We ran PBEsol on hexagonal Ta<sub>2</sub>Al<sub>3</sub>C<sub>4</sub> (P6<sub>3</sub>/mmc, No. 194) and found that its D(E) averaged from about 0.4 eV below to about 0.4 eV above E<sub>F</sub> is 0.135 states/eV per atom, its G<sub>VRH</sub> is 155.0 GPa, its VRH Young's modulus is 378.2 GPa, its second-order elastic constant C<sub>11</sub> is 446.5 GPa, its second-order elastic constant C<sub>12</sub> is 154.1 GPa and its second-order elastic constant C<sub>13</sub> is 122.9 GPa.

We ran PBE+D3(BJ) on 1T-iridium ditelluride and found that its lowest zone-center optical phonon frequency (negative if imaginary) is 122.2 cm-1.

When monoclinic Ga<sub>6</sub>PAs<sub>2</sub>Sb<sub>3</sub> (Pm, No. 6) (+0.5% strain applied along the [010] axis) is calculated with PET-OMat-S (machine-learned potential), the strain-induced change in total energy is 0.162 meV per atom and the uniaxial stress σ (positive in tension) is 0.402 GPa.

When Ca3NiRhO6 (R-3c) is calculated with r2SCAN, the maximum spin magnetic moment on a single atom is 1.560 μB.